monoclinic Pd5Al6 in #12, neutral vacancy on the palladium sublattice (V_Pd) (site 1 of 3), 33 atoms per supercell | HISS | density of states within about 0.4 eV of the Fermi level: 0.231 states/eV per atom
monoclinic Sc2V3O8 (100) in #12, thickness t = 9.9 Å | GGA-PBEsol | ionization potential: 1.19 eV
SrCuTeO6 in P312, neutral O vacancy, 27-atom cell | PBEsol+DMFT | largest lasting moment of a d shell in the paramagnet: 1.197 μB | largest instantaneous moment of a d shell: 1.353 μB
monoclinic BaTeO4 (001) in #14, thickness t = 13.5 Å | GGA-PBEsol | calculated smallest direct gap: 2.390 eV
Sn3O4 in P21/c, sheet, 1 layer | DFT-LDA | ionization potential: 5.49 eV
Cs4AgI3 in Cmmm, Hg substituting for Ag, 1 in 4 | HLE17 | net spin moment of the cell: 1.021 μB | largest spin moment on one atom: 0.095 μB
tetragonal CaScTiPt2 (100) in #119, thickness t = 6.6 Å | HISS | work function: 3.62 eV
Sc2SnN in R-3m, (11-20) surface, 4.9 Å film | r2SCAN+D3(BJ) | density of states within about 0.2 eV of the Fermi level: 0.935 states/eV per atom
orthorhombic ZrCuGa in #62, iron incorporated on the copper sublattice (Fe_Cu), site fraction 1/8 | SevenNet-0 (machine-learned potential) | substitution energy: 0.09 eV
cubic TiIrCuAl (110) in #216, thickness t = 10.7 Å | r2SCAN+D3(BJ)-ATM | work function: 4.39 eV
tetragonal HfS in #109 | r2SCAN+SOC | calculated band gap: 0.00 eV
monoclinic CuAgZnSiS4 in #7 | GGA-PBEsol | volume: 18.8 Å³ per atom
tetragonal Al2CO (110) in #122, thickness t = 9.4 Å | HSE | surface energy: 1.99 J/m²
orthorhombic RbAu2AsS4 in #23 | r²SCAN | energy of formation: -0.45 eV per atom
trigonal Nb3TeI7 in #156, free-standing 2D crystal, 1 monolayer | r2SCAN+D3(BJ) (remark: doubtful) | ionization potential: 4.93 eV
tetragonal Mg2TiRh4In in #123, neutral vacancy on the titanium sublattice (V_Ti), vs. pure elements, 32 atoms/cell | vdW-DF3-opt1 (remark: doubtful: it includes the strain energy of another functional's geometry) | defect formation energy: 4.67 eV
IrAl5 in I4/mcm, neutral Kr interstitial, 24-atom cell | r²SCAN | largest shift of a host atom: 0.840 Å
Ta4SnC2P, (11-20) film, about 8 Å thick (on the ordered crystal's own axes), with Al for the outermost Sn | HSE03 | calculated band gap: 0.00 eV
tetragonal Y3ScIr4 in #123, neutral oxygen in an interstitial position (O_i), 32 atoms per supercell | BEEF-vdW | density of states within about 0.4 eV of the Fermi level: 0.406 states/eV per atom
CsSrCl3 in P4/mbm | HSE | lattice constant a: 7.909 Å | lattice constant c: 5.765 Å | density: 3.010 g/cm³ | mean distance to the nearest neighbour: 3.018 Å | shortest distance between two atoms: 2.873 Å
tetragonal FeIn2S4 (101) in #121, thickness t = 9.9 Å | HSE | largest spin moment on one atom: 3.363 μB
cubic ordered Ba3Sn0.5Ge0.5O in #225 | AM05 | bulk modulus: 41 GPa
tetragonal La2Rh4InSn3 in #115, neutral vacancy on the rhodium sublattice (V_Rh) (site 3 of 3), vs. pure elements, 30 atoms/cell | r²SCAN | defect formation energy: 1.08 eV
trigonal Y6PdBi2 in #157, neutral vacancy on the yttrium sublattice (V_Y) (11-fold site), vs. pure elements, 27 atoms/cell | r2SCAN+rVV10+SOC (remark: doubtful: it includes the strain energy of another functional's geometry) | defect formation energy: 1.78 eV